Calculations on the etch step (*O)3SiF + HF(g) + iPrOH(g) → (*O)2SiF2 + *OH + CH3(CH(CH3)(OH))(g) (HF breaking the Si-O back bond, with iPrOH as the proton's relay) on amorphous SiO$_2$ surface bearing 4.1 OH per square nanometer (central Si with r(Si–F) = 1.58 Å and r(Si–O) = 1.60, 1.61, 1.63 Å before reaction, scissile bond 1.61 Å, A$_{cell}$ = 1.45 nm²) with r²SCAN+rVV10 (remark: one patch of a glass that a learned potential made; one site of one small amorphous model; the reference surface relaxed to a lower form; the surface is metastable, as it has a lower form) yield a length of the newly formed Si–F bond in the product of 1.58 Å and a length of the newly formed O–H bond in the product of 0.96 Å.